[rev-vdW-DF2] Ti(CH3C(CH3)O) adsorbed on Al-terminated γ-TiAl(110): Ti-H bond length within the adsorbate = 2.15 Å, Ti-O bond length within the adsorbate = 2.01 Å, C-O bond length within the adsorbate = 1.46 Å